| formula | symmetry | method | remark | result | experiment |
|---|---|---|---|---|---|
| NbGe₂ (10-10) [P6₂22] contact to PbTiO₃ (110) [Pm-3m] | - | r²SCAN+rVV10 with HSE06 band edges | this method failed a lab check: a barrier's change between two metals on one substrate | electron barrier 0.174 eV; hole barrier 2.53 eV | - |
| Ti₃AlN (110) [Pm-3m]/Mo₃Ga (110) [Pm-3n], fit 2 | - | r²SCAN+rVV10 | - | work of separation 4.82 J/m²; shortest distance across 2.45 Å; contact potential -0.495 eV | - |
| NiTe₂ (0001) [P-3m1]/SiC (110) [F-43m] | - | r²SCAN+rVV10 | this method failed a lab check: work of separation | work of separation 1.02 J/m² | - |
| rhombohedral Ti₃VC₄ | R-3m, No. 166 | r2SCAN meta-GGA | - | formation energy -0.9 eV per atom | - |
| monoclinic BaAs₂P | C2/m, No. 12 | r2SCAN meta-GGA | - | bulk modulus 42 GPa | - |
| Fm-3m Al(111) on P-3m1 SnS2(0001) | - | r²SCAN+rVV10 | - | shortest distance across 2.17 Å; interface dipole -2.09 eV | - |
| SrF₂ (111) [Fm-3m] deposited on ThOTe (001) [P4/nmm] | - | r²SCAN+rVV10 with HSE06 band edges | - | valence offset (film less substrate) -4.07 eV; conduction offset (film less substrate) 4.46 eV | - |
| TaGe₂ on Ge (110) | - | r2SCAN meta-GGA | - | interface energy 1.04 J/m² | - |
| NiAl (110) [Pm-3m]/RbMnF₃ (110) [Pm-3m] | - | r²SCAN+rVV10 | - | shortest distance across 1.81 Å; interface dipole 0.977 eV | - |
| Sc₂O₂S (0001) [P6₃/mmc]/Cu₂CdGeS₄ (110) [Pmn2₁] | - | r²SCAN+rVV10 | - | work of separation 0.412 J/m²; shortest distance across 2.28 Å; interface dipole -0.348 eV | - |
| monolayer phosphorene/In (101) interface | - | r²SCAN+rVV10 with HSE06 band edges | this method failed a lab check: a barrier's change between two contacts, against spectra | electron barrier 0.371 eV; hole barrier 1.15 eV | - |
| Ir (111) [Fm-3m]/CaO (100) [Fm-3m] | - | r²SCAN+rVV10 | this method failed a lab check: work of separation | work of separation 1.10 J/m² | - |
| W₅Si₃ (100) [I4/mcm]/SiC (100) [F-43m] | - | r²SCAN+rVV10 | - | shortest distance across 1.83 Å; interface dipole -1.33 eV | - |
| vertical Sb₂Te₂Se/CdI₂ heterostructure of monolayers | - | r²SCAN+rVV10 with HSE06 band edges | this method failed a lab check: barrier for holes | hole barrier from the lower sheet into the upper -1.48 eV | - |
| C2/m As2Te3(001) on Fm-3m MgSe(100) | - | r²SCAN+rVV10 | - | work of separation 0.361 J/m²; shortest distance across 2.87 Å; interface dipole -0.0253 eV | - |
| AlP0.1875Sb0.8125/InAs0.4375P0.5625 on InAs0.4375P0.5625(110) | - | HSE06+SOC | - | electron barrier from the first layer into the second -0.820 eV; hole barrier from the first layer into the second 0.403 eV; calculated first layer's gap 1.29 eV; calculated second layer's gap 0.875 eV | - |
| TiN (100) [Fm-3m]/KNbO₃ (010) [Amm2] | - | r²SCAN+rVV10 | this method failed a lab check: work of separation | work of separation 1.08 J/m² | - |
| F-43m ZnS(110) on Fd-3m Si(110), fit 2 | - | r²SCAN+rVV10 with HSE06 band edges | - | valence offset (film less substrate) -1.75 eV; conduction offset (film less substrate) 0.540 eV | the interface of Si with ZnS: valence band offset = 0.7 eV (in size, (111) face) |
| TaSb₂ (001) [C2/m]/TaN (100) [Fm-3m] | - | r²SCAN+rVV10 | - | work of separation 2.38 J/m²; shortest distance across 2.10 Å; contact potential 0.591 eV | - |
| Co (0001) on top of Ti-terminated tetragonal perovskite-structured PbTiO₃ (100) | - | r²SCAN+rVV10 with HSE06 band edges | - | electron barrier 0.910 eV | - |
| Cu (100) [Fm-3m] contact to CsPbBr₃ (100) [Pm-3m] | - | r²SCAN+rVV10 with HSE06 band edges | this method failed a lab check: a barrier's change between two metals on one substrate | hole barrier 0.716 eV | - |
| IrF₃ (01-12) [R-3c]/Ca₂Ge (001) [Pnma] | - | r²SCAN+rVV10 | - | work of separation 3.13 J/m²; shortest distance across 2.16 Å; interface dipole 4.84 eV | - |
| CoPt (001) [P4/mmm]/SrMg (100) [Pm-3m] | - | r²SCAN+rVV10 | - | work of separation 3.35 J/m²; shortest distance across 2.51 Å; contact potential 1.78 eV | - |
| InP (100) [F-43m] deposited on BaCu₂O₂ (001) [I4₁/amd] | - | r²SCAN+rVV10 with HSE06 band edges | - | valence offset (film less substrate) 0.975 eV; conduction offset (film less substrate) -0.227 eV | - |
| film of In₃Hf on a-HfSiO₄ | - | r2SCAN meta-GGA | a learned potential made the glass | work function of the parted electrode 4.02 eV; unrelaxed work of separation 0.446 J/m² | - |
| Pm-3m NdZn(110) on Cm ScAl3N4(010) [wurtzite (11-20)] | - | r²SCAN+rVV10 | - | shortest distance across 2.08 Å; interface dipole 0.453 eV | - |
| MgO₂H₂ (0001) [P-3m1]/SiC₂N₄ (111) [Pn-3m] | - | r²SCAN+rVV10 | - | work of separation 0.585 J/m²; shortest distance across 1.66 Å; interface dipole -2.86 eV | - |
| KLaS₂ (0001) [R-3m]/YOF (0001) [R-3m] | - | r²SCAN+rVV10 | - | work of separation 0.167 J/m²; shortest distance across 2.74 Å; interface dipole -0.400 eV | - |
| Sr (0001) [P6₃/mmc]/AuSn (0001) [P6₃/mmc] | - | r²SCAN+rVV10 | - | shortest distance across 3.05 Å | - |
| P63/mmc Mg(10-10) on I4/m Ga2Te5(100) | - | r²SCAN+rVV10 | - | shortest distance across 2.70 Å; interface dipole -1.32 eV | - |
| InP (111)B [F-43m] deposited on SrIn₂P₂ (0001) [P6₃/mmc], fit 2 | - | r²SCAN+rVV10 with HSE06 band edges | - | valence offset (film less substrate) -0.518 eV; conduction offset (film less substrate) -0.138 eV | - |
| PrH₂ (111) [Fm-3m]/LaH₂ (111) [Fm-3m], fit 2 | - | r²SCAN+rVV10 | - | work of separation 0.901 J/m²; shortest distance across 2.37 Å; contact potential 0.218 eV | - |